transition-state theory on ωB97M-V//r²SCAN+rVV10 predicts that the reaction [C2H2N3]* + Hf(NMe2)4 → NMe2* + [C2H2N3]Hf(NMe2)3 (Hf(NMe2)4 = tetrakis(dimethylamido)hafnium) at a full inhibitor layer of 1,2,4-triazole (bound by triazole + OH* → C2H2N3* + H2O; 3.4 per nm²) on a-SiO2 with an OH site density of 4.1 sites/nm² (1.45 nm² cell, gas at 10 Pa) (remark: not checked against measurements; one patch of a glass that a learned potential made; the slab has a lower form; with estimated vibrations) has a Arrhenius activation energy of desorption of the gaseous product (250 °C) of 1.05 eV and a log10 of the rate constant of desorption of the gaseous product in s⁻¹ (250 °C) of 10.2.
transition-state theory on r²SCAN+rVV10 gives the reaction Co(CO)3(NO) → Co(CO)2(NO)* + CO on amorphous Si3N4 with 4.3 NH2 and 4.3 NH per nm² (1.16 nm² cell, gas at 10 Pa) (remark: not checked against measurements; its edge-sharing tetrahedra may be unusually reactive; one patch of a glass that a learned potential made; the slab has a lower form) a Arrhenius activation energy of desorption of the gaseous product (250 °C) of 0.14 eV, a log10 of the prefactor of desorption of the gaseous product in s⁻¹ (250 °C) of 13.9 and a log10 of the rate constant of desorption of the gaseous product in s⁻¹ (250 °C) of 12.6.
transition-state theory on HSE06-D3(BJ)//r²SCAN+rVV10 predicts that the reaction C5H7O2* + H2 → Hacac + H* at a full inhibitor layer of acetylacetone (enol) (bound by Hacac + OH* → C5H7O2* + H2O; 2.8 per nm²) on Cu2O(100) with 5.6 bridging OH per nm² (a model of copper's native oxide) (1.43 nm² cell, gas at 10 Pa) (remark: r2SCAN+rVV10 missed its lab check on layers' densities and losses) has a Arrhenius activation energy of desorption of the gaseous product (250 °C) of 0.52 eV and a log10 of the rate constant of desorption of the gaseous product in s⁻¹ (250 °C) of 12.6.
transition-state theory on HSE06-D3(BJ)//r²SCAN+rVV10 gives the reaction O-H* + BCl3 → O-BCl2* + HCl on a-Al2O3 with an OH site density of 7.2 sites/nm² (1.11 nm² cell, gas at 10 Pa) (remark: not checked against measurements; one patch of a glass that a learned potential made; other bonds change too; the slab has a lower form; with estimated vibrations) a Arrhenius activation energy of desorption of the gaseous product (250 °C) of 0.43 eV and a log10 of the rate constant of desorption of the gaseous product in s⁻¹ (250 °C) of 11.2.